First-principles data

r2SCAN+SOC gives a (110)-oriented intermetallic MgSc2Hf surface in P4/mmm (film thickness 11.3 Å) (remark: doubtful: it includes the strain energy of another functional's geometry) a surface energy γ of 1.33 J/m².